When the CrSc₂B₆ (010) surface in Pbam (top layer a half layer of B, then a half layer of B and B) is calculated with DFT-r2SCAN, the surface energy is 3.27 J/m².
When Sb on Ge's site in Ag2ZnGeSe4 in I-4 is calculated with r²SCAN with HSE06 band edges, the ZPL for capture of a valence-band hole (initial charge state 0) is 0.81 eV, the Franck–Condon relaxation energy on hole trapping by the 0 charge state is 0.26 eV, the mean phonon energy ħω for hole capture at q = 0 is 19 meV, the lower bound on the Huang–Rhys factor S for hole capture in charge state 0 is 13.7, the classical barrier ΔEb for non-radiative hole capture in the 0 charge state is 0.28 eV and the peak emission energy Eem for hole capture at charge 0 (if radiative) is 0.54 eV.
When the TaZrO₄ (010) surface in P2₁/c (top layer O, then O and ZrTa) is calculated with DFT-r2SCAN, the surface energy is 0.92 J/m².
When a random alloy of Pb0.867Cd0.133S in Fm-3m is calculated with r²SCAN+rVV10, the heat of formation is -0.67 eV per atom.
We ran r²SCAN+U on the Ni₃Mo₂O₁₁Se (100) surface in P-1 (top layer O, then Ni, O, O and MoO) and found that its atom-projected moment m of the Ni atoms closest to the surface is 1.63 μ_B.
When Zn on Ga's site next to a vacancy of As in zinc-blende GaAs in F-43m is calculated with DFT-HSE06 (remark: the host may rearrange around Zn_Ga–v_As(-2)), the total spin moment for q = -2 is 0 μ_B.
When Y on the Sr site (YSr) in Y₂SrO₄ in Fd-3m is calculated with DD-RSH-CAM (remark: further charges may be stable), the transition level ε(1+/0) measured from the VBM is 6.63 eV and the transition level ε(1+/0) measured down from the CBM is 0.21 eV.
We ran DFT-r2SCAN on the V₆ZrP₄ (20-21) surface in P-6m2 (top layer VP, then 3 V) and found that its vacuum work function is 3.94 eV.
We ran r²SCAN+rVV10 on C₁₀H₈Er₂N₄O₁₄S in C2/c (remark: 4f levels left out) and found that its E_exf is 46.5 meV/Å^2, its exfoliation energy E_exf is 50 meV per atom, its depth of the monolayer valence band maximum below the vacuum level is 6.15 eV and its monolayer electron affinity is 2.28 eV.
When a neutral P vacancy in Ba3SnP3 in P21/c (site 4e at 0.34 0.03 0.08, P-rich) is calculated with r²SCAN+rVV10, the energy of formation is 2.01 eV.
We ran DFT-r2SCAN on the orthorhombic CoMnSi (101) surface in Pnma (top layer MnSi, then Mn) and found that its atom-projected moment m of the Mn atoms closest to the surface is 3.63 μ_B and its atom-projected moment m of the Co atoms closest to the surface is 1.22 μ_B.
We ran DFT-HSE06 on the C₁₃H₁₃AgN₄O₃S (-111) surface in P-1 (top layer H (out of C₂H), then O (out of OH), a half layer of C₂H₂, H (out of OH), 2 C (out of C₂H) and H, from the bulk band edges) and found that its ionization energy is 6.04 eV.
When the CsCl-type SrS (111) surface (top layer a half layer of S, then Sr, from the bulk band edges) is calculated with DFT-r2SCAN, the electron affinity (EA) is 2.30 eV.
When a statistically disordered mixed crystal of Cu₂.₆₆₇Ag₀.₃₃₃AsS₄ in Pmn2₁ is calculated with DFT-HSE06, the Ec(k ≈ (0, 0, 0.34)) − E_VBM is 1.06 eV, the band gap to the lowest conduction band at (0, 0, 0.5) on the Brillouin zone boundary is 1.16 eV, the Ec(k ≈ (0, 0.5, 0.25)) − E_VBM is 1.19 eV and the band gap to the lowest conduction band at (0, 0.5, 0) on the Brillouin zone boundary is 1.39 eV.
When MnTeS in P2/m is calculated with r²SCAN+rVV10, the E_exf is 25.1 meV/Å^2, the exfoliation energy E_exf is 91 meV per atom, the N(EF) of the monolayer is 0.32 per eV per atom, the Φ_monolayer is 4.97 eV and the monolayer total magnetic moment is 3.13 μB per formula unit.
We ran DFT-r2SCAN on the interchange of one Al atom and one Nb atom in AlNb₂C MAX phase in P6₃/mmc (charge: 0) and found that its total energy change on exchanging the positions of two nearby atoms is 2.55 eV.
We ran r²SCAN+U+rVV10 on MnIBr in P21/c and found that its E_exf is 11.9 meV/Å^2, its exfoliation energy E_exf is 55 meV per atom and its depth of the monolayer valence band maximum below the vacuum level is 6.41 eV.
We ran r²SCAN+U on the SnIn₂MnO₆ (11-20) surface in R3 (top layer O, then O, O and MnIn₂Sn, from the bulk band edges) and found that its electron affinity (EA) is 5.43 eV.
We ran DFT-r2SCAN on a small electron polaron in V₄Bi₆CaO₂₀ in P-1 and found that its stabilisation energy of the self-trapped state is 0.64 eV, its energy level below the conduction band minimum is 1.53 eV, its lattice distortion energy is 0.89 eV and its hopping energy barrier E_hop is 0.28 eV.
When Ga on the In site (GaIn) in hexagonal GaInO₃ in P6₃/mmc (under the most favorable growth conditions for the defect) is calculated with r²SCAN with HSE06 band edges, the ΔHf (EF = E_VBM + Eg/2) is 0.34 eV.
We ran DFT-HSE06 on the Sr₅As₂OS (001) surface in P4/mmm (top layer Sr, then As, from the bulk band edges) and found that its electron affinity (EA) is 1.53 eV.
When interstitial H in BS2 in P21/c (in the growth that favours it most) is calculated with r²SCAN+rVV10 with HSE06 band edges, the ΔHf (EF = E_VBM + Eg/2) is 1.65 eV.
We ran DFT-HSE06 on the GeSiS₃ (010) surface in P2₁/c (top layer S, then Ge, from the bulk band edges) and found that its ionization energy is 6.67 eV.
When Cu on the Bi site (CuBi) in CuBi₂SbO₆ in P2₁/c is calculated with r²SCAN with HSE06 band edges (remark: further charges may be stable), the transition level ε(0/1-) measured from the VBM is 0.65 eV, the transition level ε(0/1-) measured down from the CBM is 2.23 eV, the transition level ε(1-/2-) measured from the VBM is 1.49 eV, the transition level ε(1-/2-) measured down from the CBM is 1.39 eV, the transition level ε(2-/4-) measured from the VBM is 2.11 eV and the transition level ε(2-/4-) measured down from the CBM is 0.77 eV.